Formula	Space group	System	Functional	Remark	Result
pristine Mo(110)	-	MoCl5 adsorbed on a full inhibitor layer of diethyl sulfide (bound by Et2S → C2H5S* + C2H5*; 2.6 per nm²), 1.54 nm² cell	optB88-vdW//r2SCAN+rVV10	not checked against measurements; the inhibitors move aside, over an unknown barrier	adsorption energy for molecular (undissociated) adsorption, negative if favorable -4.32 eV
gas-phase dissociation AlEt2Cl → AlEtCl + C2H5	-	-	PBE0-D3(BJ)//ωB97X-D3(BJ)	not checked against measurements	bond dissociation energy (BDE) at 0 K 3.09 eV
monoclinic P21/c ZrO$_{2}$ doped with 6.25% Ge on the cation sites	-	clamped to the polar phase's (111) plane at -1% biaxial strain, in its own lowest orientation, one quasi-random Zr30Ge2O64 cell	r2SCAN+rVV10	the monoclinic phase is strongly distorted	average Bader charge per Ge atom 2.52 e; average Bader charge per Zr atom 2.69 e; average Bader charge per O atom -1.34 e
P42/nmc-phase HfO$_{2}$ whose cation sites are 6.25% La and whose anion sites are 3.12% F	-	stress-free, one quasi-random Hf30La2O62F2 cell	DFT (LDA)	the same calculation in r2SCAN+rVV10 missed its lab check; linear only in small fields; functionals disagree widely	average low-frequency dielectric constant at constant strain 43.0; lowest eigenvalue of the clamped static dielectric tensor 22.1; intermediate principal static κ at fixed strain 44.5; largest principal static ε$_{r}$ at constant strain 62.5
P63mc phase of ZnO incorporating 2.6×10²¹ B atoms per cm³ in place of 6.25% of its Zn atoms	-	periodic array of neutral dopants, at the undoped r2SCAN lattice, no spin-orbit coupling	DFT (r2SCAN)	not checked against measurements	rigid-band E$_{F}$ − E$_{CBM}$ of the pure host at equal electron concentration 1.769 eV; Fermi-level density of states N(E$_{F}$) for the same number of electrons in rigid host bands 3.3e+21 per eV per cm³
gaseous Hf(EtCp)(NMe2)3	-	name: tris(dimethylamido)(ethylcyclopentadienyl)hafnium	ωB97M-V//ωB97X-D3(BJ)	-	N(2p) character of the hole left by vertical ionisation 69 %; H(1s) character of the hole left by vertical ionisation 16 %; C(2p) character of the hole left by vertical ionisation 10 %; r.m.s. radius of the orbital that loses an electron on vertical ionisation 2.1 Å
4H-SiC	P63mc	P on Si's site next to a vacancy of Si, 4H polytype, charge 0, spin 3/2, on the hexagonal site of Si and the quasi-cubic site of Si, about Cs symmetry, nucleus: C with 3 Si at 1.84 Å, 3.38 Å from the atom with the most spin, mean of 2 alike	hybrid DFT (HSE06)	-	A$_{iso}$(¹³C) 43.4 MHz; ¹³C anisotropic hyperfine parameter b (A∥ = a + 2b) 18.9 MHz; Voronoi spin population of the atom 0.655 electrons; N$_{s}$↑ − N$_{s}$↓ in the atom's PAW sphere 0.029 electrons; PAW-sphere p spin population of the atom 0.324 electrons
aqueous [SnF3(OH)2(H2O)]⁻	-	octahedral, singlet	ωB97M-V/SMD//B3LYP-D4 with no outer waters	-	minimum Sn–F Wiberg bond order 0.44; largest Sn–F Wiberg bond order 0.46; Sn–hydroxido Wiberg BO 0.61; Sn–O(H2O) WBI 0.26
amorphous InGaZnO$_{4}$ generated with a cooling rate of 270 K/ps	-	O atom (bonded to 3 In and 1 Zn; 3.56 Å from the defect) at interstitial H (charge -1; as a hydroxyl; nearest metals In at 2.7 Å, In at 2.8 Å, Ga at 3.2 Å, In at 3.5 Å and Zn at 3.5 Å)	DFT (r2SCAN)	not checked against measurements; a learned potential made the glass; it may ionize in a larger cell; metals trap two of the electrons, and in HSE06 such forms are almost never as stable as charge +1; without the cell's charged background, about 0.2 eV higher per unit of positive charge; with the core hole its sign may differ	O 1s binding energy shift without final-state effects, relative to the O average in the defect-free film -0.08 eV; initial-state O 1s core-level shift (CLS) from the same atom's binding energy in the pristine structure -0.25 eV
isolated copper adatom at a B step on Cu(111)	-	-	RPBE	the same calculation in r2SCAN+rVV10 missed its lab check on barriers	energy barrier for adatom hops across the upper terrace 0.053 eV; ledge diffusion barrier, hopping at the foot of the step 0.293 eV; interlayer hopping barrier E$_{a}$, upper step edge → lower terrace 0.401 eV; Ehrlich–Schwoebel barrier for hopping (step-descent saddle energy minus terrace saddle energy) 0.333 eV; step-down diffusion barrier via atomic exchange, relative to the upper-edge site 0.220 eV; Ehrlich–Schwoebel barrier for exchange (step-descent saddle energy minus terrace saddle energy) 0.151 eV
amorphous In-Ga-Zn oxide (In:Ga:Zn = 3:1:2)	-	O atom (neighbours Ga at 1.87 Å (which has 4 O), Zn at 1.96 Å (4 O), Zn at 2.04 Å (4 O), In at 2.17 Å (5 O)), defect-free, quenched sample 1, 1 eV broadening, energy scale calibrated to ZnO's measured peak	r2SCAN with a full core hole	such values missed their lab check; a learned potential made the glass	O K-edge onset energy (σ = 0.25 Mb) 532.37 eV; O K-edge XAS intensity-weighted average energy (IWAE, 528–548 eV) 538.68 eV; O K-edge XAS peak position (1st of 2 peaks) 534.2 eV; position of the 2nd of 2 oxygen K-edge absorption peaks 536.3 eV
beta-trisilicon tetranitride	#176	Pt substitutional on Si	G0W0 from r2SCAN + r2SCAN relaxation energies	spin-orbit coupling matters here, and is left out; less sure for a partly filled d or f shell; an unsure finite-size correction; a charge may not be stable; the host's gap may be too narrow; not converged with the cell's size; not checked against measurements	charge-state transition level (-3/-2) referenced to the VBM 3.88 eV
a single Mo adatom on Ru(10-10)	-	-	DFT (PBEsol)	the same calculation in r2SCAN+rVV10 missed its lab check on metal adatoms	adatom adsorption energy E$_{ads}$ (gas-phase atom as zero, negative if bound) -6.377 eV
H-passivated Si(110) surface with one H bonded to each top-layer Si	-	band of the symmetric Hf-Cl stretch of Cl bonded to Hf (one mode per cell) at the reacting site after the step Si-H* + HfCl4 → Si-HfCl3* + HCl, 1.3 nm² cell	r2SCAN+rVV10	the product may have lower forms	d$_{avg}$ of the bonds involved in the stretching mode 2.303 Å; Cartesian spring constant between the bonded atoms along the internuclear axis 16.1 eV/Å²
interstitial Zn in organosilicate glass (SiCOH), CH3/Si = 1/3	-	charge 0, mean over cells	DFT (r2SCAN)	the glass is a bond-switching model	Bader charge of Zn at the transition state of migration 0.11 e; net spin moment at the transition state of migration 0 μ_B; NN distance of Zn (migration transition state, TS) 2.59 Å; strain energy of the glass at the transition state of migration 0.24 eV
InSb (indium monoantimonide)	#216	phosphorus replacing antimony at the intrinsic stacking fault on the (111) plane, charge 0	PBEsol on rescaled r2SCAN geometries (VASP)	not checked against measurements	E$_{seg}$ at the site nearest the fault plane, negative for binding 0.012 eV; ΔE$_{seg}$ (most favorable site near the fault, negative = segregation favored) 0.009 eV
LuRh4B4	P42/nmc	r2SCAN structure	DFT (PBEsol)	-	ρλ along the a axis at constant λ 12.7 ×10⁻¹⁶ Ω m²; ρ₀λ product along c (constant mean free path approximation) 15.6 ×10⁻¹⁶ Ω m²; constant-mean-free-path ρλ (harmonic mean over the three principal axes) 13.6 ×10⁻¹⁶ Ω m²
proton dissociation step [Pd(NH$_{3}$)$_{3}$(H$_{2}$O)]^2+ <=> [Pd(NH$_{3}$)$_{3}$(OH)]^+ + H^+ in water	-	-	DLPNO-CCSD(T)/CBS//B3LYP-D4 plus ωB97M-V/SMD solvation with no outer waters and a literature proton hydration energy	the same calculation in ωB97M-V/SMD missed its lab check; the method's mean absolute error on like measurements is 4.4 log units	ionisation constant pKa at 25 °C 5.3
the gas-phase dissociation AlBr3(SMe2)⁺ → AlBr3 + Me2S⁺	-	-	ωB97M-V//ωB97X-D3(BJ)	not checked against measurements	energy of dissociation at 0 K 0.42 eV
the reaction Rh(cyclo[CCH2CH2CHCHCH2CH2CH])(acac)* → Rh(acac)* + cyclo[CCH2CH2CHCHCH2CH2CH]* on Rh(211)	-	acac: acetylacetonate	RPBE//rev-vdW-DF2	this method puts whole depositions too far uphill	energy change of the surface reaction, each species adsorbed on its own -0.62 eV
amorphous HfO2 with 6.7 OH per nm²	-	SnCl4 adsorbed, 1.19 nm² cell, gas at 10 Pa	transition-state theory on rev-vdW-DF2//r2SCAN+rVV10	not checked against measurements; one patch of a glass that a learned potential made	log10 of the equilibrium fractional coverage by the intact molecule at 250 °C, ignoring reactions 0.0
TiO$_{2}$:Y,F (rutile, 1 Y_Ti + 1 F_O in 16 f.u.)	-	lowest arrangement found, stress-free, space group Cm, the ideal rutile cell's axes a ≤ b	PBEsol on r2SCAN+rVV10 geometries	this method missed its lab check; the rutile cell can't hold a distortion that may lower it	ε$_{∞}$ along a 6.85; relative permittivity at optical frequencies for E ∥ b 6.85; ε$_{∞}$ along c 8.14
Ga-Zn-O in the amorphous phase (Ga:Zn at. ratio 1:5)	-	O atom (bonded to 1 Ga and 3 Zn; 2.85 Å from the defect) at interstitial H (charge +1; as a hydroxyl; nearest metals Zn at 2.4 Å, Zn at 2.4 Å, Zn at 2.6 Å, Zn at 2.8 Å and Zn at 2.8 Å)	DFT (r2SCAN)	such values missed their lab check; a learned potential made the glass; includes a lasting rearrangement of the glass	¹⁷O quadrupole coupling C_Q (eQV_zz/h) -2.33 MHz; η$_{Q}$ 0.87
alpha-aluminium oxide	-	complex of a C substitutional on Al and a C substitutional on Al, in its lowest form at each charge	hybrid DFT (HSE06)	an unsure charge correction; not checked against measurements	linear pressure coefficient of ε(+4/+3) − E$_{VBM}$ -18 meV/GPa; pressure coefficient of E$_{C}$ − ε(+4/+3) 69 meV/GPa
initially bare AlN(10-10) with 6.5 N per nm² removed and 3 F put in place of each	-	reaction N(surface) + 3 HF(g) → 3 F(surface) + NH3(g), 0.93 nm² cell	RPBE//r2SCAN+rVV10	not checked against measurements; a rebuilt layer, which a real surface needn't reach	mean ΔE$_{rxn}$ from zero up to this coverage -4.29 eV; mean energy of reaction for raising the coverage from 4.3 per nm² to this value -3.20 eV
tetragonal germanium oxide	-	In substitutional on Ge, charge -1, no free-carrier scattering, 1e20 defects/cm³	r2SCAN + T-matrix and Boltzmann transport	this method missed its lab check on dopants that give free carriers; the defect's scattering is probably a little low	phonon thermal conductivity normal to the c-axis at 300 K 34.8 W m-1 K-1; lattice contribution to the thermal conductivity in the c direction at 300 K 55.9 W m-1 K-1
elementary step HCHO* → HCO* + H* at the N/Ti-terminated (100) surface of TiN	-	-	rev-vdW-DF2	this method missed its lab check	reaction barrier measured from the adsorbed reactant 1.30 eV; apparent activation barrier, referenced to the gas-phase reactant 0.02 eV
an adlayer of Cp on Si-terminated NiSi2(111)	-	1.54 nm² cell	optB88-vdW//rev-vdW-DF2	not checked against measurements; a forced packing, past saturation	ΔE$_{f}$ per adsorbate at 5.9 nm^-2 vs. CH$_{4}$(g) and H$_{2}$(g), mean 6.15 eV
gas-phase reaction MoO2Br2 + Si(OH)(CH3)(OSiH3)2 → MoO(OSi(CH3)(OSiH3)2)(OH)Br2	-	second reactant: a molecular model of a silanol beside a methyl; surface modeled: a low-k organosilicate	transition-state theory with Eckart tunneling on PBE0-D3(BJ)//ωB97X-D3(BJ)	not checked against measurements	log10 of the bimolecular rate constant in cm³/(molecule·s) at 100 °C (high-pressure limit) -24.4; log10 of the bimolecular rate constant in cm³/(molecule·s) at 200 °C (high-pressure limit) -23.1; log10 of the bimolecular rate constant in cm³/(molecule·s) at 300 °C (high-pressure limit) -22.1; log10 of the bimolecular rate constant in cm³/(molecule·s) at 400 °C (high-pressure limit) -21.4
aqueous equilibrium [Ag(CN)3]²⁻ + CN⁻ ⇌ [Ag(CN)4]³⁻	-	ligand, in any protonation state: cyanide	r2SCAN-D4/SMD//B3LYP-D4 with no outer waters	the same calculation in ωB97M-V/SMD missed its lab check; the method's mean absolute error on like measurements is 8.8 log units	base-10 logarithm of the binding constant K at 25 °C -1.4
gas-phase reaction CH3C(CH3)NH → CH3CNH + CH3	-	-	r2SCAN+rVV10//PBE0-D3(BJ)	-	reaction enthalpy Δ$_{r}$H at T = 298 K 340.9 kJ mol⁻¹
single Bi atom on freestanding 1H-WSe$_{2}$ monolayer with two adjacent Se vacancies in the top Se layer	-	where it lands from above, in a periodic sheet of 79 atoms	HSE06+rVV10 on r2SCAN+rVV10 geometries	-	HOMO level, with the atom-side vacuum level as zero -5.45 eV; LUMO energy referenced to vacuum at the atom-bearing face -4.81 eV